At the HSE level, Ni_{i} migration in wurtzite AlN (path: the lowest for long-range travel within one plane, charge +2) (remark: the supercell may bias an open shell's anisotropy; not checked against measurements) shows a strain derivative of the migration barrier for biaxial strain in the (001) plane (tensile positive) of 91 meV/%, a smallest signed change in migration barrier per unit tensile strain over all orientations, uniaxial stress along [100] of 27 meV/% and a highest change in migration barrier per unit tensile strain over all orientations, uniaxial stress along [100] of 35 meV/%.